Q: What does hybrid DFT (HSE06) give for wurtzite AlN with silicon substituted on 12.5% of cation sites and a compensating cation-vacancy concentration of 4.17% of cation sites (0 GPa, Al40Si6N48 quasirandom supercell, single configuration) (remark: not checked against measurements)?
A: The a-axis length is 3.089 Å and the lattice constant c is 4.941 Å.

Task: estimate the DFT (PBEsol) result for polar o-Hf0.5Zr0.5O2 with 9.38% of the cations replaced by Cd and 4.69% of the O sites left vacant as compensation (0 GPa, Zr15Hf14Cd3O61 quasirandom supercell, single configuration) (remark: not checked against measurements; the polar phase is strongly distorted; a more distorted form of the stress-free polar phase is lower).
Answer: a-axis length 5.213 Å, lattice constant b 5.080 Å and lattice constant c 5.101 Å